Relaxed structures from a DFT study of Ru substituting for Co at the coincidence interface of B20 CoSi(001) with Ti-terminated TiN(111)

They can include metastable forms and reference structures, such as a clean host or a free molecule. Learned potentials proposed many of the starting structures, and made any amorphous part.

A slab (Co71N45RuSi72Ti60, net moment 9.7 μB), relaxed in r2SCAN with the first 54 atoms held:
249
Lattice="8.7644 0 0 -4.3822 13.1466 0 0 0 34.04" pbc="T T F"
N 2.917 3.534 12.516
N 0.014 3.611 12.501
N -1.472 6.168 12.519
N 1.44 6.208 12.533
N 4.38 0.949 12.618
N 1.45 0.997 12.553
N 7.294 0.954 12.572
N 5.823 3.569 12.569
N 4.365 6.162 12.551
N -0.006 8.824 12.609
N 2.901 8.774 12.597
N 5.819 8.817 12.614
N -1.475 11.44 12.634
N 4.403 11.509 12.608
N 1.457 11.472 12.668
Ti 7.329 2.768 13.596
Ti 2.895 5.268 13.582
Ti 2.973 10.552 13.641
Ti 0.004 0.122 13.714
Ti 2.877 0.099 13.688
Ti -0.015 5.352 13.735
Ti -1.472 7.897 13.672
Ti 5.854 0.094 13.85
Ti 4.371 2.693 13.777
Ti 1.453 2.789 13.754
Ti 5.835 5.296 13.75
Ti 1.444 7.903 13.841
Ti 4.337 7.865 13.765
Ti -2.953 10.542 13.784
Ti -0.01 10.596 13.877
Si 2.731 1.835 15.731
Co -0.924 4.048 15.664
Co 3.558 4.154 15.66
Si 2.69 6.474 15.738
Si 6.923 1.785 15.807
Si -1.687 6.347 15.753
Co -0.784 8.612 15.798
Co 3.519 8.699 15.791
Co -0.718 12.825 15.825
Co 3.406 12.785 15.813
Si -1.666 10.73 15.935
Si 2.469 10.727 15.968
Si 1.313 4.169 16.13
Si -3.056 12.839 16.119
Si 5.69 4.057 16.34
Si 5.723 8.518 16.328
Co 0.435 1.923 16.429
Co 0.453 6.366 16.543
Co 4.849 6.366 16.525
Si 1.326 8.508 16.544
Co 4.838 10.729 16.612
Si 1.307 12.811 16.645
Co 4.795 1.92 16.656
Co 0.402 10.696 16.824
Ti -0.01 0.081 6.525
Ti 2.912 0.08 6.526
Ti 5.834 0.082 6.527
Ti 1.451 2.716 6.506
Ti 4.373 2.715 6.508
Ti 7.296 2.717 6.51
Ti -0.01 5.357 6.502
Ti 2.911 5.357 6.504
Ti 5.835 5.36 6.505
Ti -1.471 7.991 6.52
Ti 1.449 7.992 6.52
Ti 4.374 7.991 6.52
Ti -2.931 10.608 6.531
Ti -0.011 10.608 6.534
Ti 2.912 10.61 6.536
N -0.01 1.831 7.635
N 2.916 1.831 7.636
N 5.833 1.831 7.638
N -1.472 4.468 7.623
N 1.453 4.468 7.624
N 4.373 4.469 7.624
N -0.011 7.105 7.639
N 2.912 7.104 7.637
N 5.833 7.106 7.642
N -1.47 9.73 7.661
N 1.451 9.73 7.662
N 4.371 9.729 7.66
N 2.91 12.35 7.658
N -2.928 12.35 7.658
N -0.009 12.35 7.66
Ti -0.012 3.582 8.833
Ti 2.917 3.58 8.838
Ti 5.832 3.575 8.835
Ti -1.471 6.214 8.844
Ti 1.453 6.214 8.834
Ti 4.37 6.211 8.841
Ti 4.373 0.946 8.862
Ti 7.293 0.949 8.858
Ti 1.454 0.953 8.853
Ti -2.93 8.847 8.875
Ti -0.011 8.845 8.874
Ti 2.909 8.843 8.872
Ti -1.464 11.472 8.884
Ti 1.45 11.469 8.883
Ti 4.373 11.471 8.874
N -0.009 0.074 10.124
N 2.921 0.064 10.126
N 5.829 0.068 10.136
N 1.457 2.704 10.092
N 4.378 2.697 10.097
N 7.291 2.704 10.094
N -0.01 5.345 10.091
N 2.914 5.334 10.084
N 5.83 5.337 10.091
N -1.475 7.966 10.121
N 1.448 7.971 10.124
N 4.372 7.966 10.118
N -2.929 10.59 10.139
N 2.908 10.589 10.14
N -0.009 10.589 10.151
Ti 0.006 1.829 11.339
Ti 1.438 4.448 11.306
Ti 4.392 4.443 11.346
Ti -1.482 4.471 11.341
Ti 2.917 1.825 11.356
Ti 5.827 1.812 11.358
Ti -0.004 7.092 11.363
Ti 2.906 7.094 11.361
Ti 5.819 7.078 11.368
Ti -1.464 9.723 11.417
Ti 1.437 9.722 11.421
Ti 4.372 9.714 11.395
Ti -2.937 12.325 11.366
Ti 0.008 12.326 11.438
Ti 2.908 12.355 11.401
Co 2.559 0.958 17.848
Co -1.782 5.374 17.844
Co 2.593 5.376 17.804
Co 7.02 0.998 17.944
Si -0.874 3.223 17.88
Si 3.455 3.244 17.884
Si -0.892 7.61 17.942
Si 3.506 7.627 17.927
Co -1.812 9.732 17.966
Co 2.614 9.761 18.01
Si -0.923 12.005 18.041
Si 3.509 11.985 18.013
Si 0.465 1.04 18.706
Si 0.474 5.403 18.676
Si 4.842 5.405 18.677
Si 4.836 1.048 18.78
Co 1.345 3.159 18.76
Co 5.741 3.175 18.788
Co 1.357 7.538 18.812
Co 5.729 7.532 18.8
Si 4.841 9.792 18.774
Si 0.467 9.78 18.858
Co -3.042 11.93 18.861
Co 1.354 11.947 18.902
Co -0.842 4.101 20.046
Co 3.522 4.098 20.039
Si 2.645 1.869 20.126
Si 7.05 1.876 20.141
Si -1.722 6.219 20.119
Si 2.663 6.221 20.113
Co -0.863 8.449 20.109
Co 3.535 8.454 20.104
Co -0.869 12.884 20.125
Co 3.545 12.879 20.125
Si -1.734 10.612 20.188
Si 2.667 10.62 20.195
Si 1.29 4.049 20.925
Si 5.671 4.052 20.927
Co 0.421 1.921 21.007
Co 4.797 1.919 21.008
Co 0.418 6.274 20.991
Co 4.798 6.269 20.985
Si 1.291 8.404 20.971
Si 5.673 8.407 20.965
Co 0.409 10.668 21.05
Co 4.796 10.663 21.035
Si -3.101 12.821 20.987
Si 1.281 12.822 20.995
Co 2.605 1.006 22.293
Co 6.978 0.999 22.293
Si -0.901 3.236 22.326
Si 3.477 3.235 22.325
Co -1.777 5.36 22.274
Co 2.604 5.359 22.271
Si -0.902 7.592 22.346
Si 3.482 7.586 22.337
Co -1.782 9.736 22.306
Co 2.593 9.727 22.305
Si -0.907 12 22.361
Si 3.48 11.991 22.359
Si 0.468 5.414 23.141
Si 4.85 5.413 23.141
Si 4.845 1.05 23.161
Si 0.471 1.057 23.156
Co 1.339 3.186 23.204
Co 5.719 3.183 23.2
Co 5.72 7.544 23.212
Co 1.334 7.55 23.213
Si 0.459 9.791 23.17
Si 4.846 9.78 23.152
Co -3.036 11.969 23.212
Co 1.335 11.953 23.22
Co -0.842 4.106 24.479
Co 3.54 4.11 24.477
Co 3.513 8.446 24.481
Co -0.841 8.477 24.499
Co -0.841 12.889 24.495
Co 3.523 12.916 24.463
Si 2.65 1.878 24.561
Si 7.024 1.881 24.57
Si -1.732 6.237 24.555
Si 2.648 6.234 24.554
Si -1.713 10.626 24.565
Si 2.588 10.591 24.557
Co 0.4 1.903 25.394
Co 4.782 1.899 25.386
Si 1.282 4.048 25.371
Si 5.663 4.044 25.369
Co 0.401 6.263 25.379
Co 4.784 6.262 25.387
Si 1.279 8.416 25.389
Si 5.672 8.394 25.394
Co 0.397 10.655 25.397
Ru 4.751 10.678 25.432
Si 1.282 12.811 25.389
Si -3.09 12.86 25.386
Co 2.648 0.979 26.674
Co 7.02 0.964 26.677
Co -1.736 5.329 26.658
Co 2.647 5.335 26.66
Co -1.716 9.701 26.7
Co 2.62 9.692 26.723
Si -0.863 3.192 26.948
Si 3.518 3.201 26.93
Si -0.863 7.555 26.934
Si 3.52 7.564 26.942
Si -0.881 11.966 26.926
Si 3.502 11.984 27.073
Co 1.326 3.147 27.506
Co 5.705 3.135 27.5
Si 0.502 5.339 27.547
Si 4.886 5.329 27.55
Co 1.321 7.5 27.511
Co 5.713 7.489 27.53
Co 1.302 11.905 27.524
Si 0.509 0.99 27.575
Si 4.876 0.971 27.551
Si 0.487 9.715 27.567
Co -3.05 11.933 27.599
Si 4.921 9.692 27.654

A slab (Co71N45RuSi72Ti60, net moment 5 μB), relaxed in r2SCAN with the first 54 atoms held:
249
Lattice="8.7644 0 0 -4.3822 13.1466 0 0 0 34.04" pbc="T T F"
N 2.917 3.534 12.516
N 0.014 3.611 12.501
N -1.472 6.168 12.519
N 1.44 6.208 12.533
N 4.38 0.949 12.618
N 1.45 0.997 12.553
N 7.294 0.954 12.572
N 5.823 3.569 12.569
N 4.365 6.162 12.551
N -0.006 8.824 12.609
N 2.901 8.774 12.597
N 5.819 8.817 12.614
N -1.475 11.44 12.634
N 4.403 11.509 12.608
N 1.457 11.472 12.668
Ti 7.329 2.768 13.596
Ti 2.895 5.268 13.582
Ti 2.973 10.552 13.641
Ti 0.004 0.122 13.714
Ti 2.877 0.099 13.688
Ti -0.015 5.352 13.735
Ti -1.472 7.897 13.672
Ti 5.854 0.094 13.85
Ti 4.371 2.693 13.777
Ti 1.453 2.789 13.754
Ti 5.835 5.296 13.75
Ti 1.444 7.903 13.841
Ti 4.337 7.865 13.765
Ti -2.953 10.542 13.784
Ti -0.01 10.596 13.877
Si 2.731 1.835 15.731
Co -0.924 4.048 15.664
Co 3.558 4.154 15.66
Si 2.69 6.474 15.738
Si 6.923 1.785 15.807
Si -1.687 6.347 15.753
Co -0.784 8.612 15.798
Co 3.519 8.699 15.791
Co -0.718 12.825 15.825
Co 3.406 12.785 15.813
Si -1.666 10.73 15.935
Si 2.469 10.727 15.968
Si 1.313 4.169 16.13
Si -3.056 12.839 16.119
Si 5.69 4.057 16.34
Si 5.723 8.518 16.328
Co 0.435 1.923 16.429
Co 0.453 6.366 16.543
Co 4.849 6.366 16.525
Si 1.326 8.508 16.544
Co 4.838 10.729 16.612
Si 1.307 12.811 16.645
Co 4.795 1.92 16.656
Co 0.402 10.696 16.824
Ru 7.292 1.017 4.74
Ti 2.911 0.082 6.527
Ti 5.908 0.136 6.492
Ti 8.679 0.136 6.488
Ti 7.296 2.632 6.481
Ti 1.444 2.701 6.492
Ti 4.38 2.7 6.494
Ti -0.014 5.34 6.504
Ti 2.911 5.339 6.508
Ti 5.841 5.342 6.508
Ti -1.471 7.991 6.511
Ti 1.454 7.997 6.517
Ti 4.369 7.997 6.516
Ti -2.942 10.616 6.528
Ti 0 10.616 6.532
Ti 2.913 10.614 6.534
N 2.916 1.831 7.623
N -1.472 4.486 7.628
N 1.453 4.46 7.62
N 4.373 4.461 7.62
N -0.01 7.103 7.629
N 2.913 7.1 7.631
N 5.831 7.103 7.632
N -1.47 9.733 7.646
N -2.915 12.344 7.642
N -0.022 12.345 7.645
N -0.008 1.835 7.675
N 5.831 1.834 7.677
N 1.454 9.733 7.659
N 4.368 9.732 7.657
N 2.91 12.35 7.68
Ti 1.468 0.939 8.848
Ti -0.016 3.598 8.835
Ti 2.917 3.574 8.835
Ti 5.834 3.592 8.837
Ti -1.471 6.228 8.845
Ti 1.452 6.214 8.829
Ti 4.372 6.211 8.836
Ti 4.358 0.932 8.858
Ti 7.293 0.944 8.904
Ti -2.931 8.85 8.868
Ti -0.011 8.849 8.868
Ti 2.909 8.843 8.869
Ti -1.465 11.459 8.88
Ti 1.44 11.471 8.881
Ti 4.383 11.474 8.873
N -0.004 0.071 10.131
N 2.921 0.06 10.125
N 5.823 0.065 10.143
N 1.456 2.702 10.089
N 4.379 2.696 10.094
N 7.29 2.711 10.101
N -0.009 5.349 10.09
N 2.915 5.332 10.081
N 5.829 5.341 10.091
N -1.475 7.971 10.12
N 1.447 7.971 10.121
N 4.372 7.967 10.115
N -2.929 10.587 10.138
N 2.908 10.593 10.136
N -0.009 10.587 10.15
Ti 0.008 1.83 11.338
Ti 4.391 4.444 11.346
Ti -1.482 4.469 11.34
Ti 1.44 4.45 11.306
Ti 2.916 1.828 11.356
Ti 5.826 1.813 11.357
Ti -0.003 7.09 11.36
Ti 2.906 7.094 11.361
Ti 5.818 7.077 11.367
Ti -1.464 9.721 11.415
Ti 1.436 9.721 11.419
Ti 4.371 9.714 11.393
Ti -2.94 12.327 11.36
Ti 0.009 12.327 11.435
Ti 2.907 12.352 11.402
Co 2.56 0.958 17.848
Co -1.782 5.374 17.844
Co 2.592 5.375 17.804
Co 7.019 0.999 17.944
Si -0.875 3.224 17.88
Si 3.455 3.244 17.884
Si -0.892 7.61 17.942
Si 3.506 7.627 17.927
Co -1.811 9.731 17.966
Co 2.615 9.762 18.011
Si -0.923 12.006 18.041
Si 3.509 11.986 18.012
Si 0.465 1.039 18.704
Si 0.473 5.402 18.677
Si 4.842 5.404 18.676
Si 4.836 1.047 18.781
Co 1.345 3.16 18.76
Co 5.74 3.175 18.788
Co 1.357 7.538 18.812
Co 5.728 7.532 18.801
Si 4.841 9.793 18.773
Si 0.468 9.779 18.857
Co -3.042 11.931 18.858
Co 1.355 11.948 18.902
Co -0.843 4.098 20.048
Co 3.522 4.099 20.039
Si 2.644 1.869 20.124
Si 7.049 1.876 20.143
Si -1.724 6.217 20.119
Si 2.662 6.222 20.113
Co -0.865 8.449 20.107
Co 3.536 8.457 20.105
Co -0.869 12.883 20.127
Co 3.543 12.881 20.124
Si -1.734 10.613 20.185
Si 2.669 10.623 20.195
Si 1.288 4.049 20.924
Si 5.67 4.049 20.929
Co 0.428 1.917 21.011
Co 4.789 1.918 21.01
Co 0.416 6.273 20.992
Co 4.797 6.271 20.988
Si 1.291 8.408 20.971
Si 5.672 8.411 20.962
Co 0.408 10.666 21.044
Co 4.802 10.67 21.037
Si -3.103 12.82 20.983
Si 1.281 12.821 20.998
Co 2.588 0.992 22.298
Co 6.987 0.999 22.284
Si -0.907 3.221 22.334
Si 3.478 3.234 22.325
Co -1.779 5.354 22.277
Co 2.601 5.358 22.271
Si -0.904 7.593 22.339
Si 3.48 7.594 22.337
Co -1.784 9.74 22.308
Co 2.599 9.741 22.302
Si -0.905 11.993 22.361
Si 3.478 11.998 22.358
Si 0.463 5.41 23.14
Si 4.85 5.411 23.137
Si 4.853 1.041 23.154
Si 0.45 1.051 23.176
Co 1.331 3.179 23.199
Co 5.726 3.169 23.205
Co 1.331 7.553 23.206
Co 5.716 7.554 23.204
Si 0.465 9.8 23.169
Si 4.847 9.797 23.158
Co -3.039 11.958 23.235
Co 1.331 11.952 23.226
Si 2.646 1.876 24.548
Co -0.848 4.098 24.482
Co 3.539 4.107 24.471
Si -1.741 6.238 24.545
Si 2.644 6.242 24.541
Co -0.853 8.486 24.483
Co 3.535 8.486 24.478
Co -0.835 12.886 24.483
Co 3.512 12.87 24.494
Si 7.003 1.825 24.645
Si -1.731 10.634 24.563
Si 2.633 10.625 24.552
Co 0.384 1.905 25.413
Co 4.793 1.881 25.371
Si 1.279 4.04 25.366
Si 5.663 4.035 25.368
Co 0.39 6.271 25.366
Co 4.778 6.271 25.363
Si 1.272 8.421 25.361
Si 5.66 8.424 25.364
Co 0.394 10.664 25.381
Co 4.775 10.661 25.363
Si -3.133 12.85 25.372
Si 1.36 12.875 25.429
Co 2.685 0.965 26.631
Co 2.634 5.345 26.639
Co 2.628 9.709 26.645
Co -1.742 5.351 26.65
Co -1.759 9.736 26.66
Si 3.458 11.965 26.811
Si 3.531 3.204 26.902
Si -0.88 7.583 26.916
Si 3.506 7.571 26.908
Si -0.872 11.972 26.93
Si -0.867 3.19 26.968
Si 4.993 0.959 27.499
Co 1.341 3.155 27.515
Co 5.713 3.174 27.485
Si 0.493 5.351 27.53
Si 4.874 5.361 27.525
Co 1.31 7.514 27.485
Co 5.692 7.527 27.483
Si 0.483 9.718 27.536
Si 4.855 9.726 27.522
Co -3.112 11.944 27.482
Co 1.33 11.879 27.466
Si 0.657 1.01 27.583
